Computed values

Compound  Symmetry  System  Method  Remark  Result
monoclinic HfO2  P21/c  F on O's site next to S on O's site, in its lowest form at each charge  DFT-HSE06  the pair may not be bound; not checked against measurements  defect level E(+3/+1) − Ev, hydrostatic strain with ΔV/V₀ = -1.5% 1.800 eV; defect level E(+3/+1) − Ev, hydrostatic strain with ΔV/V₀ = +1.5% 1.890 eV; (+3/+1) charge transition level above the VBM at -2% biaxial strain in the (001) plane 1.979 eV; (+3/+1) charge transition level above the VBM at +2% biaxial strain in the (001) plane 1.793 eV; (+3/+1) charge transition level above the VBM at -1% strain under uniaxial stress along [100] 1.843 eV; (+3/+1) charge transition level above the VBM at +1% strain under uniaxial stress along [100] 1.843 eV
α-cristobalite SiO2(101) slab with 4.9 single Si–OH groups per square nanometer of surface  -  reaction O-H* + Si(OMe)4 + NH3 → O-Si(OMe)3* + MeOH + NH3 (first ligand exchange), 1.63 nm² supercell  HSE06-D3(BJ)//r2SCAN+rVV10  not checked against measurements  E_coads of both molecules prior to reaction, negative for binding -1.78 eV; energy of the separated products relative to the separated reactants -0.69 eV; E(separated products) − E(separated reactants) at the best site found -0.98 eV; net energy change for adsorption plus surface reaction, starting from separated reactants and excluding product desorption -1.78 eV; product desorption energy, both gaseous products 1.09 eV
Mo2C  Pbcn  Ir on C's site  PBEsol on r2SCAN geometries  not checked against measurements  solution energy of Ir relative to bulk Ir and diamond 5.34 eV
H/Si(111) at a coverage of one H on every top-layer Si atom  -  etch step (*Si)3Si(CH3) + HCl(g) → (*Si)2SiCl(CH3) + *SiH (HCl breaking the Si-Si back bond), 1.15 nm² surface cell  rev-vdW-DF2//r2SCAN+rVV10  r2SCAN+rVV10 missed its lab check on barriers; a lower path may exist  activation barrier relative to the adsorbed reactants 1.68 eV; transition-state energy relative to the separated reactants 1.52 eV; backward activation energy Ea,b 1.28 eV; largest energy rise from any state to a later one on the reaction profile (overall barrier) 1.68 eV
amorphous gallium-zinc oxide (5:1 Ga:Zn)  -  Ga atom (bonded to 4 O at 1.82 to 1.86 Å), quenched, defect-free, sample ID 8  LAK on r2SCAN geometries  such values missed their lab check; a learned potential made the glass; the sign means little, as η is near 1  ⁷¹Ga quadrupole coupling constant (C_Q) -15.4 MHz